Computed values

[ωB97M-V//ωB97X-D3(BJ)] the gas-phase ligand exchange GaHF2 + BH3 → GaH2F + BH2F (remark: not checked against measurements): reaction enthalpy at 298 K = -63.1 kJ/mol, Gibbs energy of reaction at 100 °C and 1 bar = -66.7 kJ/mol, Gibbs energy of reaction at 200 °C and 1 bar = -67.4 kJ/mol, Gibbs energy of reaction at 300 °C and 1 bar = -68.2 kJ/mol, Gibbs energy of reaction at 400 °C and 1 bar = -68.8 kJ/mol
[r2SCAN ΔSCF] a-InGaZnO (In:Ga:Zn = 3:2:1), O atom (neighbours Ga at 1.86 Å (which has 5 O), Ga at 1.90 Å (5 O), In at 2.27 Å (6 O)), defect-free, melt-quenched sample 8 (remark: not checked against measurements; a learned potential made the glass): core-level O 1s binding-energy shift (relative to its element's mean in the defect-free film) = -0.51 eV
[r2SCAN] bulk AlN (P63mc) in which tellurium occupies 2.78% of the nitrogen positions (impurity density 1.3×10²¹ cm⁻³), neutral-dopant supercell, cell held at the pristine r2SCAN lattice, mirror-only site symmetry, spin-orbit coupling omitted (remark: not checked against measurements; the valence band edge is ill-defined): theoretical mean energy of the majority-spin Te p level in the gap (above the valence band edge) = 0.55 eV, theoretical bottom of the majority-spin Te p level in the gap (above the valence band edge) = 0.30 eV, theoretical top of the majority-spin Te p level in the gap (above the valence band edge) = 1.00 eV, filling of the majority-spin Te p level in the gap = 100 %, share on Te of the majority-spin Te p level in the gap = 41 %
[rev-vdW-DF2//r2SCAN+rVV10] β-Si3N4(0001) with 6.0 Si-H and 6.0 NH per nm², etch step (*N)2(*NH)SiH + HF(g) + NH3(g) → (*N)(*NH)SiHF + *NH + NH3(g) (HF breaking the Si-N back bond (to *N), with NH3 as the proton's relay), 1.50 nm² cell (remark: not checked against measurements; a better way to the gas may need less): desorption energy of the gaseous product = 0.31 eV
[r2SCAN] Si dangling-bond defect of the Si_2O≡Si type near the interface of HfO2 on Si(001), 0.4 Å into the Si from interface 1, the upper (001) face of Si against HfO2, total charge 0, reaction: Si• + NH3 → Si-NH2 + H (remark: one path at one site in one model; the bonds that change differ from those named; the released atom ends up bonded, not free; the products have a lower arrangement; not checked against measurements): reverse barrier = 0.45 eV
[r2SCAN+rVV10] hydrogenated amorphous silicon carbide (a-SiC:H, 42 at.% H, Si40C44H60 cell), reaction Si-C + HBr → Si-Br + H-C of one molecule with one Si-C bond, saddle-point configuration, typical Si–C bond 1.92 Å, attacked Si with 4 C, leaving C bonded to 2 H and 2 Si, angles to the bond 103°, 109° and 120° (remark: the glass is a bond-switching model; other bonds change too; the highest of 2 saddles; a higher saddle may lie on the way): Bader charge of the attacked Si = 2.61 e, Bader charge of the leaving C = -1.26 e, Bader charge of the molecule's Br = -0.54 e, Bader charge of the transferred H = 0.25 e
[HSE06] zinc-blende gallium phosphide (space group F-43m, No. 216), pair made of cadmium on the gallium site and a vacant phosphorus site, most stable configuration of each charge state (remark: the spin is unsure; it may have changed its form; not checked against measurements): transition level above the valence band top at +2% biaxial strain in the (001) plane in the most favourable orientation (-1/-2) = 1.453 eV
[HISS] complex of one oxygen vacancy and 2 fluorine atoms near the a-Al2O3/a-InGaZn4O7 interface, at a depth of 0.2 Å in amorphous Al2O3 from interface 1 (remark: one site in one model; a metastable level in HSE06; involves a charge at which the stack's own anions bond to each other; the same calculation in HSE06 missed its lab check): transition level above valence band of amorphous InGaZn4O7 (+2/+1) = 1.13 eV
[DD-PBE0 on HSE06 geometries] alpha-alumina (space group R-3c, No. 167), pair made of carbon on the oxygen site and carbon on the oxygen site, charge +1, spin 1/2, about C1 symmetry, nucleus: Al with 5 O at 1.86 to 1.98 Å and 1 C at 2.04 Å, 2.04 Å from the atom with the most spin: net spin on the atom (in its Voronoi cell) = 0.032 electrons
[LAK on r2SCAN geometries] amorphous Ga-Zn oxide (Ga:Zn = 1:5), O atom (bonded to 4 Zn at 2.01 to 2.06 Å), defect-free, quenched sample 4 (remark: such values missed their lab check; a learned potential made the glass): quadrupole coupling C_Q of ¹⁷O = -1.86 MHz
[HSE06] cubic Zn3MgSe4 (space group P-43m, No. 215), nickel on the magnesium site, ordered alloy, chemical potentials referenced to the elemental phases (remark: a hybrid suits this metal reservoir poorly; not checked against measurements): formation energy with Fermi level in mid gap = 1.80 eV, most stable charge with Fermi level in mid gap = 0.00 e, formation energy with Fermi level at valence band top (charge 0) = 1.80 eV, formation energy with Fermi level at valence band top (charge -1) = 3.81 eV
[PBEsol on HSE06 geometries] cubic yttrium oxide (space group Ia-3, No. 206), pair made of fluorine on the oxygen site and nitrogen on the oxygen site, charge -1, spin 1/2, about C1 symmetry, nucleus: N with 4 Y at 2.22 to 2.29 Å, part of the defect, 4.83 Å from the atom with the most spin (remark: this charge is never the stable one): isotropic ¹⁴N hyperfine coupling a = 0.52 MHz, axial ¹⁴N hyperfine coupling b (A∥ = a + 2b) = 0.03 MHz, quadrupole coupling eQVzz/h of ¹⁴N = -0.54 MHz, net spin on the atom (in its Voronoi cell) = 0.000 electrons
[HSE06 on r2SCAN geometries] a-InGaZnO (In:Ga:Zn = 1:3:6), Zn atom (bonded to 5 O; 3.45 Å from the defect) at an O vacancy holding one H (charge -1; as H on metal; the missing O was bonded to 1 In, 1 Ga and 2 Zn; nearest metals Zn at 1.5 Å, Ga at 1.7 Å, Zn at 2.0 Å, In at 2.6 Å and Ga at 3.5 Å) (remark: such values missed their lab check; a learned potential made the glass; metals trap two of the electrons, and in HSE06 such forms are almost never as stable as charge +1): quadrupole coupling C_Q of ⁶⁷Zn = 13.3 MHz
[r2SCAN+rVV10] hydrogen-passivated Si(100)-2×1 surface with one H bonded to each dimer Si atom, reaction Si-H* + Al(acac)3 → Si-Al(acac)2* + Hacac (ligand exchange on a hydrogen-ended surface), slab area 1.18 nm² per cell: zero-point correction to the adsorption energy before reaction = 0.00 eV, zero-point correction to the reaction energy (from the separated reactants to the separated products) = 0.05 eV
[r2SCAN] nitrogen substituting for oxygen near the interface of amorphous Al2O3 on amorphous In3GaZn2O8, at a depth of 2.4 Å in amorphous In3GaZn2O8 from interface 1 (remark: one site in one model; the glass itself may hold the carrier; includes a wider rearrangement of the stack; its depth differs with its charge; the same calculation in HSE06 missed its lab check): transition level above valence band of amorphous In3GaZn2O8 (+5/0) = 0.94 eV
[optB86b-vdW on r2SCAN geometries] orthorhombic nickel monosilicide (NiSi) (space group Pnma, No. 62), iridium on the silicon site (remark: not checked against measurements): solution energy (against bulk Ir and bulk Si) = 2.08 eV
[harmonic transition-state theory on RPBE//rev-vdW-DF2] elementary step CHCHCHCHCH* + O* → CHCHCCHCH* + OH* on Rh(100): log10 of the forward rate constant in s⁻¹ (200 °C, per site at unit coverages) = 0.3, log10 of the forward rate constant in s⁻¹ (300 °C, per site at unit coverages) = 2.6, log10 of the forward rate constant in s⁻¹ (400 °C, per site at unit coverages) = 4.2, log10 of the backward rate constant in s⁻¹ (300 °C, per site at unit coverages) = -1.9
[LDA on r2SCAN+rVV10 geometries] antipolar o-Hf0.5Zr0.5O2 (211) film (Pbca, freestanding, 5 cation layers thick), indices in the a, b, c = 10.0, 5.2, 5.1 Å setting, Hf/Zr alternating plane by plane, after adsorption of 3 HF per side per 90 Å² cell (remark: not checked against measurements): surface energy (mean of both faces, relative to the crystal and free HF at 0 K) = 0.27 J/m2, energy relative to the bulk monoclinic (P21/c) phase and free HF at 0 K = 103.2 meV per cation, energy of the crystal that it was cut from relative to the bulk monoclinic (P21/c) phase = 26.8 meV per cation, energy change from the bare film (per HF taken up, negative if favorable) = -2.287 eV
[harmonic transition-state theory on r2SCAN+rVV10//rev-vdW-DF2] SiHBr3(ads) → SiHBr2(ads) + Br(ads) on HfSi(210) (Si termination, b < c < a setting) (remark: the same calculation in rev-vdW-DF2 missed its lab check on barriers; the barrier may be too low, as DFT didn't follow the whole path; it probably has a faster way to split): log10 of the forward rate constant in s⁻¹ (200 °C) = 11.0, log10 of the forward rate constant in s⁻¹ (300 °C) = 11.2, log10 of the forward rate constant in s⁻¹ (400 °C) = 11.4, log10 of the backward rate constant in s⁻¹ (300 °C, per site at unit coverages) = 2.6, log10 of the reaction probability per collision from the gas (300 °C) = 0.0
[optB88-vdW//rev-vdW-DF2] the reaction NiCl2* → NiCl* + Cl* on Al/Ni-terminated NiAl(110) precovered with 22.4 Ni per nm², 0.94 nm² cell (remark: the same calculation in rev-vdW-DF2 missed its lab check on clean surfaces' barriers; the surface itself rearranges; the layer rearranges into a higher form than its reference, and a lower one may exist; an adsorbed state may be short-lived; the layer rearranges into a lower form than its reference; the saddle has no imaginary mode on a rigid slab; the program warned about an electronic state; the saddle is mainly another motion than the bond's breaking): reverse activation barrier from the separately adsorbed products = 0.63 eV
[harmonic transition-state theory on rev-vdW-DF2] reaction Ti(N(CH3)2)Cl* → TiCl* + N(CH3)2* on Si/Ti-terminated C54-TiSi2(131) (axes a < b < c) (remark: this method missed its lab check on barriers; the saddle has no imaginary mode on a rigid slab): log10 of the forward rate constant in s⁻¹ (200 °C) = -1.6, log10 of the forward rate constant in s⁻¹ (300 °C) = 0.9, log10 of the forward rate constant in s⁻¹ (400 °C) = 2.7, log10 of the backward rate constant in s⁻¹ (300 °C, per site at unit coverages) = 9.3
[LAK on r2SCAN geometries] non-crystalline In-Ga oxide of metal composition In:Ga = 3:1, O atom (bonded to 2 In and 2 Ga; 3.35 Å from the defect) at an O vacancy (charge 0; the missing O was bonded to 3 In; nearest metals In at 1.6 Å, In at 1.8 Å, In at 2.3 Å, Ga at 3.6 Å and In at 3.8 Å) (remark: such values missed their lab check; a learned potential made the glass): quadrupole coupling C_Q of ¹⁷O = 1.69 MHz
[HSE06 on r2SCAN geometries] rutile GeO2 (P42/mnm) with F on 3.12% of the O sites (2.2×10²¹ cm⁻³), periodic array of neutral dopants, at the undoped r2SCAN lattice, no spin-orbit coupling (remark: not checked against measurements): dopant scattering potential for electrons (rms matrix element times cell volume, between states 0.90 Å⁻¹ apart and 1.89 eV from the band edge) = 37 eV Å³
[PBEsol] α-cristobalite SiO2(101) surface with 4.9 single silanol groups per nm², band of the Zn-O stretch of O bonded to Hf and Zn (mixed with the bend of OH bonded to Hf and Si; the lower in wavenumber of 2 such; one mode per cell) at the reacting site after the step Hf-O-H* + ZnEt2 → Hf-O-ZnEt* + C2H6 (earlier: HfCl4 binds at O-H and loses Cl as HCl, then H2O replaces the grafted group's Cl with OH, releasing HCl (three times)), supercell cross-section 1.6 nm² (remark: another conformer than in r2SCAN+rVV10; the product may have lower forms): mean length of the stretching bonds = 1.847 Å